Calculated properties

Compound; Space group; Functional; Remark; Incompressibility [GPa]
MnSiN2; P63/mmc; SevenNet-l3i5 (machine-learned potential); "not the ground state; doubtful: it relaxed to a cell whose proportions differ from the given one's by over 8%"; 152